DFT results

Task: estimate the r2SCAN on HSE06 geometries result for B on Mg's site in MgO (Fm-3m) (charge 0, spin 1/2, about C3v symmetry, nucleus: Mg with 6 O at 1.96 to 2.13 Å, 4.7 Å from the atom with the most spin, mean of 3 alike).
Answer: quadrupole coupling eQVzz/h of ²⁵Mg -9.03 MHz and net spin on the atom (in its Voronoi cell) 0.004 electrons